{"compound": "alpha-quartz silicon dioxide", "space_group": "P3_221", "system": "defect pair of zirconium replacing silicon and arsenic replacing silicon (Zr_Si–As_Si), charge 0, spin 1/2, about C1 symmetry, nucleus: O with 1 Si at 1.63 Å and 1 As at 1.79 Å, 1.79 Å from the atom with the most spin", "method": "DFT-HSE06", "remark": "this charge is never the stable one", "local p-channel spin population (PAW-sphere projection) [electrons]": 0.153}
{"compound": "wurtzite aluminum nitride", "space_group": "P6_3mc", "system": "defect pair of lithium replacing aluminum and calcium replacing aluminum (Li_Al–Ca_Al), charge 0, spin 1/2, about C1 symmetry, nucleus: N with 1 N at 1.39 Å, 2 Al at 1.95 to 1.96 Å and 1 Li at 1.96 Å, 1.39 Å from the atom with the most spin", "method": "DFT-HSE06", "local p-channel spin population (PAW-sphere projection) [electrons]": 0.268}
{"compound": "beta-gallium(III) oxide", "space_group": "C2/m", "system": "lithium replacing gallium (Li_Ga), charge 0, spin 1, on the Ga site with 4 O at a mean 1.84 Å, about C1 symmetry, nucleus: O with 1 Li at 1.97 Å and 2 Ga at 2.02 Å, with the most spin", "method": "DFT-HSE06", "local p-channel spin population (PAW-sphere projection) [electrons]": 0.724}
{"compound": "α-quartz germania", "system": "defect pair of a germanium vacancy and hafnium replacing germanium (V_Ge–Hf_Ge), charge -1, spin 1/2, about C1 symmetry, nucleus: O with 1 O at 1.31 Å and 1 Ge at 1.85 Å, 1.31 Å from the atom with the most spin", "method": "DFT-HSE06", "local p-channel spin population (PAW-sphere projection) [electrons]": 0.251}
{"compound": "hafnia", "space_group": "Pca2_1", "system": "defect pair of hydrogen at an interstitial site and magnesium replacing hafnium (H_i–Mg_Hf), charge 0, spin 1/2, about C1 symmetry, nucleus: O with 3 Hf at 2.02 to 2.21 Å, 2.6 Å from the atom with the most spin", "method": "DFT-HSE06", "remark": "this charge is never the stable one; the electron may be partly the host's own", "local p-channel spin population (PAW-sphere projection) [electrons]": 0.059}
{"compound": "alpha-Al2O3", "space_group": "R-3c", "system": "Ca on Al's site next to interstitial Cu, charge +2, spin 1, about C1 symmetry, nucleus: O with 1 Cu at 1.92 Å and 4 Al at 1.93 to 2.13 Å, 1.92 Å from the atom with the most spin", "method": "DFT-HSE06", "local p-channel spin population (PAW-sphere projection) [electrons]": 0.135}
{"compound": "monoclinic zirconium dioxide", "space_group": "P2_1/c", "system": "gallium replacing zirconium (Ga_Zr), charge +2, spin 3/2, about C1 symmetry, nucleus: O with 2 Zr at 2.05 to 2.11 Å and 1 O at 2.30 Å, 3.07 Å from the atom with the most spin", "method": "DFT-HSE06", "remark": "a lower, rearranged state exists", "local p-channel spin population (PAW-sphere projection) [electrons]": 0.541}
{"compound": "ordered Hf0.5Zr0.5O2", "space_group": "Pc", "system": "defect pair of silicon replacing hafnium and carbon replacing oxygen (Si_Hf–C_O), polar orthorhombic phase, Hf and Zr in alternate (001) planes, charge -1, spin 1/2, on the O site with 2 Hf and 2 Zr at a mean 2.19 Å, about C1 symmetry, nucleus: O with 2 Zr at 2.03 to 2.12 Å and 1 Hf at 2.04 Å, 2.48 Å from the atom with the most spin", "method": "DFT-HSE06", "remark": "this charge is never the stable one", "local p-channel spin population (PAW-sphere projection) [electrons]": 0.047}
{"compound": "HfSiO4", "space_group": "I41/amd", "system": "La on Hf's site next to La on Hf's site, charge 0, spin 1, about C1 symmetry, nucleus: O with 1 Si at 1.61 Å and 2 La at 2.35 to 2.39 Å, 5.57 Å from the atom with the most spin", "method": "DFT-HSE06", "remark": "the defect's images may have set the spin's place", "local p-channel spin population (PAW-sphere projection) [electrons]": 0.310}
{"compound": "wurtzite GaN", "space_group": "P63mc", "system": "Be on Ga's site next to Mg on Ga's site, charge -1, spin 1/2, about C1 symmetry, nucleus: Be with 4 N at 1.79 to 1.83 Å, part of the defect, 1.83 Å from the atom with the most spin", "method": "DFT-HSE06", "local p-channel spin population (PAW-sphere projection) [electrons]": -0.003}